DFT results

Q: What does r²SCAN-D4/SMD//B3LYP-D4 give for aqueous Sn-O scission with F⁻ as the etching species (Sn(OH)3-OSn(OH)3 cluster for SnO2) (1 further explicit water, etchant at 1 mol/L, a path on which the metal first binds the new group) (remark: this method missed its lab check; the metal has fewer neighbors than in many solids, so may react far more easily than its film; the metal may hold too few waters; with so few waters the separated reactants lie too high, so the etchant seems too reactive; ωB97M-V's barriers on metals are below measured ones; forms with a further bridge, which can be much lower, were left out)?
A: The largest free energy barrier at 25 °C measured from the reactants or any preceding minimum is 65.2 kJ/mol and the per-bond log10 TST rate (rate in s⁻¹) for 1 M etchant at T = 25 °C is 1.4.

Q: What does PBE0-D3(BJ)/SMD//B3LYP-D4 give for the reaction Si(OH)3-SiH3 + HF (Si-Si cleavage, aqueous, Si cluster model) (6 added explicit waters, c(etchant) = 1 mol/L, along the associative path) (remark: this method missed its lab check)?
A: The largest free energy barrier at 25 °C measured from the reactants or any preceding minimum is 74.5 kJ/mol and the per-bond log10 TST rate (rate in s⁻¹) for 1 M etchant at T = 25 °C is -0.3.

Q: What does LC-ωPBE-D3(BJ)/SMD//B3LYP-D4 give for Ge(OH)3-Cl + H3O⁺(aq) (acid hydrolysis, Ge–Cl cleavage) (explicit solvation by 3 further H2O, 1 mol dm⁻³ etchant, associative mechanism as an alternative to the lowest route found) (remark: this method missed its lab check; probably too high, as the hydronium must stay beside the bond)?
A: The largest free energy barrier at 25 °C measured from the reactants or any preceding minimum is 87.6 kJ/mol.

Task: estimate the LC-ωPBE-D3(BJ)/SMD//B3LYP-D4 result for aqueous Si–O bond cleavage by H2O, assisted by H2SO4, in the low-k organosilicate model cluster Si(CH3)3-OSiH3 (3 more waters included explicitly, 1 mol dm⁻³ etchant with its components already associated, proceeds associatively) (remark: this method missed its lab check).
Answer: largest free energy barrier at 25 °C measured from the reactants or any preceding minimum 91.4 kJ/mol and log10 of the per-bond transition state theory rate in s⁻¹ at 25 °C with 1 M preformed etchant complex -3.2

Q: What does r²SCAN-D4/SMD//B3LYP-D4 give for the oxidative attack of peracetic acid on the Si–Ge bond of SiH2(OH)–GeH3 (a cluster mimicking SiGe) in aqueous medium (1 M etchant, +3 explicit H2O, multi-step oxidation) (remark: this method missed its lab check; ωB97M-V's barriers for Ge and SiGe are far above those from measured etch rates)?
A: The largest free energy barrier at 25 °C measured from the reactants or any preceding minimum is 57.3 kJ/mol and the per-bond log10 TST rate (rate in s⁻¹) for 1 M etchant at T = 25 °C is 2.8.

Task: estimate the r²SCAN-D4/SMD//B3LYP-D4 result for the aqueous oxidation of the Si-Si bond of Si(SiH3)(OH)2-SiH3 (a cluster model of silicon) by H2O2 (3 further explicit waters, etchant at 1 mol/L, multistep oxidation) (remark: this method missed its lab check).
Answer: largest free energy barrier at 25 °C measured from the reactants or any preceding minimum 63.0 kJ/mol and per-bond log10 TST rate (rate in s⁻¹) for 1 M etchant at T = 25 °C 1.8

Q: What does LC-ωPBE-D3(BJ)/SMD//B3LYP-D4 give for the aqueous cleavage of the Ge-Si bond of Ge(SiH3)F2-SiH3 (a cluster model of SiGe) by HF2⁻ (3 further explicit waters, etchant at 1 mol/L, associative path) (remark: this method missed its lab check; B3LYP-D4 and ωB97M-V disagree, so the saddle may be misplaced; ωB97M-V's barriers for Ge and SiGe are far above those from measured etch rates)?
A: The largest free energy barrier at 25 °C measured from the reactants or any preceding minimum is 161.8 kJ/mol and the per-bond log10 TST rate (rate in s⁻¹) for 1 M etchant at T = 25 °C is -15.6.

Q: What does LC-ωPBE-D3(BJ)/SMD//B3LYP-D4 give for Sn-O bond breaking (Sn-oxo resist model cluster: Sn(OH)3-OSn(OH)2CH3, reagent: HF, solvent: water) (with 3 extra explicit water molecules and 1 M etchant, route where the new group first attaches to the metal) (remark: this method missed its lab check; rough, as its top isn't a saddle; the metal has fewer neighbors than in many solids, so may react far more easily than its film; the metal may hold too few waters; ωB97M-V's barriers on metals are below measured ones; forms with a further bridge, which can be much lower, were left out)?
A: The largest free energy barrier at 25 °C measured from the reactants or any preceding minimum is 36.9 kJ/mol and the per-bond log10 TST rate (rate in s⁻¹) for 1 M etchant at T = 25 °C is 6.3.

Task: estimate the ωB97M-V/C-PCM//B3LYP-D4 result for the Ge–O bond-breaking reaction in the etching of GeO2 by aqueous HF2⁻ with NH4⁺, modeled by the Ge(OH)3-OGe(OH)3 cluster (3 more waters included explicitly, 1 mol dm⁻³ etchant with its components already associated, proceeds associatively) (remark: this method missed its lab check).
Answer: largest free energy barrier at 25 °C measured from the reactants or any preceding minimum 21.0 kJ/mol and log10 of the per-bond transition state theory rate in s⁻¹ at 25 °C with 1 M preformed etchant complex 9.1

Task: estimate the LC-ωPBE-D3(BJ)/SMD//B3LYP-D4 result for the aqueous-phase oxidation of Si(GeH3)(OH)2-GeH3 (a model cluster for SiGe) with Cl2 at the Si-Ge bond (single-step oxidation in 1 M etchant, 3 extra water molecules treated explicitly) (remark: this method missed its lab check; ωB97M-V's barriers for Ge and SiGe are far above those from measured etch rates).
Answer: largest free energy barrier at 25 °C measured from the reactants or any preceding minimum 90.6 kJ/mol and per-bond log10 TST rate (rate in s⁻¹) for 1 M etchant at T = 25 °C -3.1

Task: estimate the DLPNO-CCSD(T)/CBS//B3LYP-D4 plus ωB97M-V/SMD solvation result for the aqueous cleavage of the Si-H bond of Si(OH)2F-H by F⁻ (3 further explicit waters, etchant at 1 mol/L, an alternative to the lowest path found, associative path) (remark: this method missed its lab check).
Answer: largest free energy barrier at 25 °C measured from the reactants or any preceding minimum 96.8 kJ/mol

Task: estimate the ωB97M-V/SMD//B3LYP-D4 result for Si–N bond cleavage by aqueous H2PO4⁻ in the silicon nitride cluster model Si(NH2)3-NH2 (3 added explicit waters, c(etchant) = 1 mol/L, along the associative path) (remark: this method missed its lab check; ωB97M-V's Si-N barriers are far below those from measured etch rates).
Answer: largest free energy barrier at 25 °C measured from the reactants or any preceding minimum 31.1 kJ/mol, per-bond log10 TST rate (rate in s⁻¹) for 1 M etchant at T = 25 °C 7.3 and log k_2 (Eyring, per bond, k_2 in M⁻¹ s⁻¹, 25 °C, infinite dilution) 7.3

Task: estimate the r²SCAN-D4/SMD//B3LYP-D4 result for the oxidative attack of peracetic acid on the Si–Ge bond of Si(GeH3)2F–GeH3 (a cluster mimicking SiGe) in aqueous medium (1 M etchant, +3 explicit H2O, multi-step oxidation) (remark: this method missed its lab check; ωB97M-V's barriers for Ge and SiGe are far above those from measured etch rates).
Answer: largest free energy barrier at 25 °C measured from the reactants or any preceding minimum 40.2 kJ/mol and per-bond log10 TST rate (rate in s⁻¹) for 1 M etchant at T = 25 °C 5.7

Task: estimate the PBE0-D3(BJ)/SMD//B3LYP-D4 result for Mo–O bond scission in aqueous MoO2(OH)-OMoO2OH, a molecular model of MoO3, by H2O with the aid of NH3 (with 3 extra water molecules treated explicitly, 1 mol L⁻¹ etchant, via hydrolysis) (remark: this method missed its lab check; the metal has fewer neighbors than in many solids, so may react far more easily than its film; the metal may hold too few waters; ωB97M-V's barriers on metals are below measured ones; forms with a further bridge, which can be much lower, were left out).
Answer: largest free energy barrier at 25 °C measured from the reactants or any preceding minimum 43.9 kJ/mol and per-bond log10 TST rate (rate in s⁻¹) for 1 M etchant at T = 25 °C 5.1

Q: What does DLPNO-CCSD(T)/CBS//B3LYP-D4 plus ωB97M-V/SMD solvation give for Si–N bond cleavage by aqueous NH2O⁻ in the silicon nitride cluster model Si(OH)3-NH2 (explicit solvation by 3 further H2O, 1 mol dm⁻³ etchant, associative mechanism as an alternative to the lowest route found) (remark: this method missed its lab check; ωB97M-V's Si-N barriers are far below those from measured etch rates)?
A: The largest free energy barrier at 25 °C measured from the reactants or any preceding minimum is 65.8 kJ/mol.

Task: estimate the ωB97M-V/SMD//B3LYP-D4 result for the Si-Si oxidation step for Si in HF/H2O2/H2O solution (cluster model: Si(SiH3)2(OH)-SiH3) (1 mol dm⁻³ preassociated etchant, 3 further water molecules treated explicitly, oxidation in one elementary step) (remark: this method missed its lab check).
Answer: largest free energy barrier at 25 °C measured from the reactants or any preceding minimum 103.5 kJ/mol and log10 of the per-bond transition state theory rate in s⁻¹ at 25 °C with 1 M preformed etchant complex -5.3

Q: What does LC-ωPBE-D3(BJ)/SMD//B3LYP-D4 give for the aqueous cleavage of the Si-H bond of Si-H on the dimer of a nine-atom cage cut from Si(100) and capped with H (a cluster model of silicon) by OH⁻ (3 added explicit waters, c(etchant) = 1 mol/L, along the associative path) (remark: this method missed its lab check)?
A: The largest free energy barrier at 25 °C measured from the reactants or any preceding minimum is 81.8 kJ/mol and the per-bond log10 TST rate (rate in s⁻¹) for 1 M etchant at T = 25 °C is -1.5.

Q: What does LC-ωPBE-D3(BJ)/SMD//B3LYP-D4 give for HCl attack on a Si(OH)3-OSiH3 cluster representing SiO2 with Si–O bond rupture in aqueous medium (microsolvated by 3 additional waters, 1 M etchant with its components preassociated, direct no-adduct channel other than the lowest identified) (remark: this method missed its lab check)?
A: The largest free energy barrier at 25 °C measured from the reactants or any preceding minimum is 93.8 kJ/mol.

Q: What does DLPNO-CCSD(T)/CBS//B3LYP-D4 plus ωB97M-V/SMD solvation give for the aqueous cleavage of the Si-Si bond of Si(SiH3)(NH2)(OH)-SiH3 (a cluster model of silicon with nitrogen) by OH⁻ (3 added explicit waters, c(etchant) = 1 mol/L, along the associative path) (remark: this method missed its lab check)?
A: The largest free energy barrier at 25 °C measured from the reactants or any preceding minimum is 55.1 kJ/mol and the per-bond log10 TST rate (rate in s⁻¹) for 1 M etchant at T = 25 °C is 3.1.

Task: estimate the LC-ωPBE-D3(BJ)/SMD//B3LYP-D4 result for the aqueous cleavage of the Si-H bond of Si(SiH3)(CH3)(OH)-H (a cluster model of silicon with carbon) by F⁻ (explicit solvation by 3 further H2O, 1 mol dm⁻³ etchant, associative mechanism as an alternative to the lowest route found) (remark: this method missed its lab check).
Answer: largest free energy barrier at 25 °C measured from the reactants or any preceding minimum 96.1 kJ/mol

Task: estimate the ωB97M-V/C-PCM//B3LYP-D4 result for Si–O bond cleavage by aqueous HF2⁻ in the low-k organosilicate cluster model Si(CH3)3-OSiH3 (3 added explicit waters, c(etchant) = 1 mol/L, along the associative path) (remark: this method missed its lab check).
Answer: largest free energy barrier at 25 °C measured from the reactants or any preceding minimum 92.9 kJ/mol and per-bond log10 TST rate (rate in s⁻¹) for 1 M etchant at T = 25 °C -3.5

Q: What does ωB97M-V/C-PCM//B3LYP-D4 give for the aqueous cleavage of the Si-C bond of Si(OH)3-CH2SiH3 (a cluster model of SiC or SiCO) by two HF (3 more waters included explicitly, 1 mol dm⁻³ etchant with its components already associated, proceeds associatively) (remark: this method missed its lab check)?
A: The largest free energy barrier at 25 °C measured from the reactants or any preceding minimum is 171.7 kJ/mol and the log10 of the per-bond transition state theory rate in s⁻¹ at 25 °C with 1 M preformed etchant complex is -17.3.

Task: estimate the LC-ωPBE-D3(BJ)/SMD//B3LYP-D4 result for the aqueous cleavage of the Si-N bond of Si(SiH3)(NH2)2-NHSiH3 (a cluster model of silicon-rich nitride) by HF2⁻ (3 added explicit waters, c(etchant) = 1 mol/L, along the associative path) (remark: this method missed its lab check; probably overstates the barrier, as another protonated group would leave first; ωB97M-V's Si-N barriers are far below those from measured etch rates).
Answer: largest free energy barrier at 25 °C measured from the reactants or any preceding minimum 78.8 kJ/mol and per-bond log10 TST rate (rate in s⁻¹) for 1 M etchant at T = 25 °C -1.0

Q: What does ωB97M-V/SMD//B3LYP-D4 give for the reaction Si(SiH3)2(OH)-SiH3 + HF (Si-Si cleavage, aqueous, Si cluster model) (3 added explicit waters, c(etchant) = 1 mol/L, along the associative path) (remark: this method missed its lab check)?
A: The largest free energy barrier at 25 °C measured from the reactants or any preceding minimum is 93.2 kJ/mol, the per-bond log10 TST rate (rate in s⁻¹) for 1 M etchant at T = 25 °C is -3.5 and the log k_2 (Eyring, per bond, k_2 in M⁻¹ s⁻¹, 25 °C, infinite dilution) is -3.5.